Calculated properties

According to HSE06, SnPbGe2CSi3 in Pm has a highest zone-center phonon frequency of the computed cell of 891.0 cm-1.

According to mBEEF, Cd2SeTe in R3m has a formation enthalpy of -0.60 eV per atom.

At the PBEsol level, Mg4SeTe3 in I-42m shows a formation enthalpy of -0.91 eV per atom.

According to PET-MAD-S 1.6 (machine-learned potential), InSnSb2 in Cmmm (remark: without LO-TO splitting) has a highest Γ-point phonon frequency of 126 cm-1.

According to LDA, ZnCd2STe2 in P3m1 (remark: without LO-TO splitting) has a highest Γ-point phonon frequency of 280 cm-1.

According to PBEsol, SnSi4C5 in R3m has an elastic stiffness coefficient c13 of 63.92 GPa, an elastic stiffness coefficient c33 of 487.6 GPa, an elastic stiffness coefficient c44 of 127.7 GPa, a VRH Poisson's ratio of 0.195, a calculated Vickers hardness (empirical relation) of 22.83 GPa and a longitudinal sound velocity vl (polycrystalline) of 9.702 km/s.

At the r²SCAN+SOC level, CaPtAl in P4/nmm shows a calculated energy gap of 0.00 eV.

According to r2SCAN, SrPdZn4 in P-6m2 has a calculated energy gap of 0.00 eV.

At the PBEsol level, Sr2MgAu in R3m shows a directionally averaged resistivity–mean free path product of 19.34 10⁻¹⁶ Ω m², an ab-plane ρ × λ of 18.34 10⁻¹⁶ Ω m², a bulk resistivity × MFP, c direction of 21.73 10⁻¹⁶ Ω m², a VRH Poisson's ratio of 0.349, a longitudinal sound velocity vl (polycrystalline) of 2.569 km/s and a polycrystalline transverse sound velocity of 1.237 km/s.

According to r2SCAN, CaWO4 in P2/c has a calculated energy gap of 3.80 eV.

At the PBEsol+SOC level, CoRu2Cu in P4/mmm shows a net magnetic moment μ of 0.17 μB per atom.

At the LDA level, Pt7Ni in Fm-3m (-1% biaxial strain in the (001) plane) shows a mean density of states in a window of roughly ±0.2 eV centred on EF of 1.754 states/eV per atom, a near-EF spin polarization of -23.02 % and a largest on-site spin moment of 0.805 μB.